HSE06 on r²SCAN geometries gives an In atom (bonded to 6 O at 2.04 to 2.43 Å) in amorphous InGaZnO4 with a low mass density of 5.24 g cm⁻³ (defect-free, melt-quenched sample 7) (remark: such values missed their lab check, which had only other elements; a learned potential made the glass; the sign means little, as η is near 1) a ¹¹⁵In quadrupole coupling C_Q (eQV_zz/h) of 204 MHz.